formula	symmetry	theory	result
Sr24Hf3SiO32	Pm-3m	DFT (r2SCAN)	density 5.15 g/cm³; energy above competing phases 82 meV/atom; cohesive energy 5.73 eV/atom
FeGa11Se30	P1	r2SCAN+rVV10	density 5.04 g/cm³; energy above competing phases 38 meV/atom; cohesive energy 3.28 eV/atom
PbMg4Fe3P16O48	P-1	r2SCAN+U	density 3.21 g/cm³; energy above competing phases 23 meV/atom
Zr5Se8	Cm	DFT (r2SCAN)	density 5.72 g/cm³; energy above competing phases 79 meV/atom; cohesive energy 5.25 eV/atom; states at Fermi level 0.46 per eV per atom
Nb3N2	R-3c	DFT (r2SCAN)	density 8.20 g/cm³; energy above competing phases 34 meV/atom; cohesive energy 6.91 eV/atom; states at Fermi level 0.51 per eV per atom
ordered Hg0.25Cd0.75Te	I-42m	r2SCAN+rVV10	density 6.27 g/cm³; energy above competing phases 3 meV/atom; cohesive energy 2.25 eV/atom
ordered K0.5Li0.5Te	Pnma	r2SCAN+rVV10	density 3.93 g/cm³; energy above competing phases 42 meV/atom; cohesive energy 2.82 eV/atom
SrRh2P2	I4/mmm	DFT (r2SCAN)	density 6.40 g/cm³; energy above competing phases 50 meV/atom; cohesive energy 4.94 eV/atom; states at Fermi level 0.56 per eV per atom